LAK on r2SCAN geometries gives Si3Ge (P-4m2) doped to a level of 1.9×10²⁰/cm³ by replacing 0.521% of its Si with P (ordered alloy, neutral dopants in periodic images, 4 Si neighbours, cell of undoped host at r2SCAN, -42m, no SOC) (remark: the same calculation in HSE06 missed its lab check; another form is close in energy, and other methods may prefer it) a calculated band gap change of the undoped host at the same electron concentration in a jellium background of 0.002 eV. r2SCAN+rVV10 gives Cu incorporated on the Ge sublattice (CuGe) in cristobalite-like GeSe2 (No. 122) a Bader charge of the Cu atom in charge state +2 of 0.53 e, a Bader charge of the Cu atom in charge state -2 of 0.51 e and a Bader charge of the Cu atom in charge state -3 of 0.40 e. r2SCAN+rVV10 predicts that a metal-ferroelectric-metal stack of (001)-oriented Pca2_1 ZrO2 and Si-terminated WSi2(001) at zero bias (8 cation planes thick, tetragonal WSi2 strained to fit the film, abrupt single-domain model, polarization counted from cubic fluorite, polarized from bottom to top, with one O moved from the film's outermost layer into the electrode at the top interface, one per 53 Å², neutral cell, planes counted from the interface that the polarization points away from) (remark: not checked against measurements) has a band shift due to the defect at cation plane 7, relative to EF of -0.67 eV and a band shift due to the defect at cation plane 8, relative to EF of -0.36 eV. RPBE on rescaled rev-vdW-DF2 geometries gives interstitial hydrogen under the surface of ferromagnetic cobalt(0001) (2.1 H atoms/nm², lowest-energy site 2.15–4.3 Å below the surface) an E_abs(H) vs. ½ H2(g) (exothermic if < 0) of 0.26 eV. HSE predicts that Pt incorporated on the La sublattice (PtLa) in C-type La2O3 (substitutional on Wyckoff letter d (multiplicity 24), surrounded by 6 oxygen atoms averaging 2.45 Å away) (remark: spin-orbit coupling matters here, and is left out; less sure for a partly filled d or f shell; r2SCAN misplaces the host's 4f levels; a charge may not be stable; the host's gap may be too narrow) has a (+/0) level relative to the valence band maximum of 1.69 eV, a donor ionization energy (+/0) of 3.25 eV, an acceptor ionization energy (0/-) of 1.89 eV and a (0/-) level's depth below the conduction band minimum of 3.05 eV. transition-state theory on r2SCAN+rVV10 gives the reaction Si-N + HBr → Si-Br + H-N of one molecule with one Si-N bond in vitreous Si4O5N2 (one representative bond, length 1.73 Å, reacting Si center with 2 O and 2 N neighbors, departing N with 3 Si at 107° and 129° relative to the bond) (remark: not checked against measurements; a learned potential made the glass; may be several orders of magnitude too high; the highest of 2 saddles; the attacked bond doesn't fully break; no tunnelling or back reaction) an intrinsic rate constant at 25 °C with the molecule in place at the bond (log10 of the value in s⁻¹) of -21.5 and a log10 of the number of reactions per bond per second at 25 °C when equilibrated with the gas at 1 bar of -22.2. TASK predicts that an O interstitial defect near the Al2SiO5–GaN(0001) interface (depth 1.3 Å in a-Al2SiO5 from interface 2 (N-face GaN (000-1) against Al2SiO5), coordinated by 2 Al and 1 Si at q = +2, by 3 Al at q = -2) (remark: one site in one model; the defect moves or rebonds away from this site; the same calculation in HSE06 missed its lab check) has an effective correlation energy U for defect charge q = +1 of 0.56 eV. RPBE//r2SCAN+rVV10 predicts that the reaction Zr* + F* + H2(g) → ZrH* + HF(g) at a top Zr atom (originally bonded to 6 F) on β-ZrF4(-111) (1.80 nm² cell) (remark: not checked against measurements) has a ΔE_rxn for the ligand-uptake step of 1.98 eV.